Computed values

At the LDA level, tetragonal intermetallic MgTi2Zr (P4mm, no. 99) (remark: doubtful) shows a mean Fermi velocity of 2.099 10⁵ m/s.